Calculated properties

Compound	System	Method	Remark	Surface stress along the cell's 6.08 Å edge (positive if tensile) [N/m]	Surface stress perpendicular to the cell's 6.08 Å edge (positive if tensile) [N/m]	Magnitude of the shear surface stress along the cell's 6.08 Å edge [N/m]
free-standing ($\bar{2}$01) nanosheet of β-Ga$_{2}$O$_{3}$ (C2/m) containing 6 layers of cations	1 H$_{2}$O adsorbed per side per 45 Å², (2×1) surface unit cell, indices of the 12.2 × 3.0 × 5.8 Å bulk cell	r2SCAN+rVV10	not checked against measurements	-0.92	-0.63	0.05